compound; case; method; remark; IIR per cell (E ⊥ surface) [km/mol]
hydroxylated (101) face of α-cristobalite SiO2 with 4.9 OH nm⁻² present as single silanols; "band of the O-H stretch of weakly hydrogen-bonded OH bonded to Si (the lower in wavenumber of 2 such; one mode per cell) at the reacting site before the step O-HfI3* + H → O-HfI2* + HI (earlier: HfI4 binds at O-H and loses I as HI), cell area 1.6 nm²"; rev-vdW-DF2; not checked against measurements; 130